Simulation summary

Within DFT (r2SCAN), Ag-site Li (site 2 of 2) in AuAg₂GeSe₄ (No. 82) (1 in 8) is found to have a unit-cell edge length a of 5.892 angstrom, a c of 11.68 angstrom, a ⟨d⟩ from the doped site to its 4 NNs of 2.570 angstrom and a change in cell volume per atom of -0.679 %.
A (100) slab of MgCoGe (No. 129) (5.8 Å film) was studied in HISS, where its calculated VBM–CBM gap equals 0.0 eV.
In₄Al₂N₃P₃ (No. 8) was studied in DFT-PBEsol, where its density of electronic states g(E) within roughly 0.4 eV on either side of the Fermi level equals 0.109 states/eV per atom.
Sn₃GeSi₂ (No. 8) was studied in DFT (r2SCAN), where its density of electronic states g(E) within roughly 0.4 eV on either side of the Fermi level equals 0.057 states/eV per atom.
Fe-site Sn in FeAsO₄ (No. 5) (1 in 4) was studied in DFT (r2SCAN) (remark: doubtful: the moment doesn't fit the electron count, so bands are partly filled on this k-mesh), where its total spin magnetic moment of the cell equals 4.715 Bohr magnetons and its largest single-site spin moment (m_max) equals 3.777 Bohr magnetons.
SnPt₁₁Al₄ (No. 6) (far pair) was studied in DFT (LDA), where its density of electronic states g(E) within roughly 0.4 eV on either side of the Fermi level equals 0.246 states/eV per atom.
Within hybrid DFT (HSE06), Zn substituting for Ga in Ga2Se2Te (I41md) (1 in 16) (remark: doubtful) is found to have a total spin magnetic moment of the cell of 1 Bohr magnetons.
Within PET-OMAD-S (machine-learned potential), ZnHgSeTe (No. 5) is found to have a polycrystalline shear wave velocity of 1.596 km/s and a Debye temperature derived from elastic moduli of 175.4 K.